According to MACE-MPA-0 (machine-learned potential), Be6CdHgS8 (space group F-43m) has a ΔHf of -0.78 eV per atom.
According to HSE06, CoPtRu2Si5 (space group P3m1) (remark: doubtful: it includes the strain energy of another functional's geometry) has a ΔHf of -0.32 eV per atom.
According to r2SCAN, Ti2TaIr (space group P4/mmm) has a ΔHf of -0.55 eV per atom.
According to LDA, Ba5Hf4S13 (space group I4/mmm) (remark: doubtful: it includes the strain energy of another functional's geometry) has a ΔHf of -2.13 eV per atom.
At the PBEsol level, CoRuAs2 (space group P21/m) shows a ΔHf of -0.33 eV per atom.
According to rVV10, Al2In4N3As3 (space group Amm2) has a ΔHf of 0.12 eV per atom.
According to r2SCAN, WNi7 (space group I4/mmm) (remark: doubtful: it includes the strain energy of another functional's geometry) has a ΔHf of 0.03 eV per atom.
According to optB88-vdW, In4PbGe3Te4 (space group Pm) (remark: doubtful: it includes the strain energy of another functional's geometry) has a ΔHf of -0.14 eV per atom.